a parallel bilayer of GaSe-type AlS on H-MoTe2 midway between AbA BccB and AbA CaaC stacking (sites lettered from the bottom, anions in capitals, strained to a common lattice) was studied in rev-vdW-DF2 (remark: not checked against measurements; sensitive to the choice of valence shells), where its energy relative to AbA BccB stacking equals 18.80 meV per unit cell and its interlayer distance between facing atomic planes equals 3.464 Å.